DFT results

GeRu$_{3}$ (P6$_{3}$/mmc, no. 194)
functional: PET-OMAD-S (machine-learned potential)
mean atomic volume: 13.5 Å3/atom

As$_{3}$Ca$_{5}$ (P6$_{3}$/mcm, no. 193), point defect Ta$_{Ca}$ (14-fold site), 1 out of 20
functional: r²SCAN
DOS near E$_{F}$ (about ±0.4 eV): 0.398 states/eV per atom

FrOsF6 (R-3)
functional: GGA-PBEsol
lattice parameter a: 8.081 Å
unit-cell edge length c: 8.190 Å

IrV$_{9}$(110) (C2/m, no. 12), t$_{film}$ = 7.9 Å
functional: LDA
computed energy band gap: 0.00 eV

TiTaMo2 (P4mm), (110) surface, 8.9 Å film
functional: HISS
computed energy band gap: 0.00 eV

ordered Ta$_{0.1}$Nb$_{0.9}$(110) (P4/mmm, no. 123), t$_{film}$ = 6.9 Å
functional: HSE12s
computed energy band gap: 0.00 eV

CdHg2STe2 (Cmc21)
functional: Stillinger-Weber (force field)
lowest optical-branch frequency at the BZ center (negative for an imaginary mode): 46.11 cm-1

hexagonal tungsten disilicide (P6$_{2}$22, no. 180), point defect Au$_{Si}$, 1 out of 18
functional: HSE
remark: doubtful: it includes the strain energy of another functional's geometry
substitution energy: 1.74 eV

In3Ga3As2Sb4 (Pmm2)
functional: HSE
computed maximum gap around the Fermi energy: 0.219 eV
computed E$_{gap}$ (HOMO-LUMO): 0.219 eV

CaO$_{6}$RuSr$_{2}$ (Fm$\bar{3}$m, no. 225)
functional: PBEsol+SOC
remark: not the ground state
DOS near E$_{F}$ (about ±0.4 eV): 0.390 states/eV per atom
highest spin magnetic moment among all atomic sites: 1.165 μB
maximum absolute m$_{orb}$ over all atomic sites: 0.064 μB

Ag$_{4}$LaMg$_{5}$ (P4/mmm, no. 123), neutral point defect Va$_{La}$, supercell of 40 atoms
functional: TM
DOS near E$_{F}$ (about ±0.4 eV): 0.408 states/eV per atom

HHf$_{6}$O$_{17}$Sr$_{6}$ (I422, no. 97)
functional: HISS
remark: doubtful: the cell's symmetry or starting geometry may have kept it from a lower structure
computed maximum gap around the Fermi energy: 5.894 eV
computed E$_{gap}$ (HOMO-LUMO): 0.000 eV

O$_{3}$SnTa (C2, no. 5)
functional: LAK
remark: doubtful: it includes the strain energy of another functional's geometry
ΔH$_{f}$: -2.46 eV atom⁻¹

NiAs-type aluminium phosphide(11$\bar{2}$0), t$_{film}$ = 10.7 Å
functional: GGA-PBEsol
E$_{surf}$: 1.01 J m⁻²

ordered AlAs$_{0.75}$Sb$_{0.25}$ (P3m1, no. 156), neutral point defect Al$_{As}$ (site 4 of 6), relative to the pure elements, supercell of 64 atoms
functional: optB88-vdW
remark: doubtful: it includes the strain energy of another functional's geometry
E$_{form}$: 3.03 eV

Al$_{4}$PtRh$_{3}$ (P4/mmm, no. 123), neutral point defect Pt$_{Al}$ (next to 8 Rh), supercell of 32 atoms
functional: HSE
DOS near E$_{F}$ (about ±0.4 eV): 0.287 states/eV per atom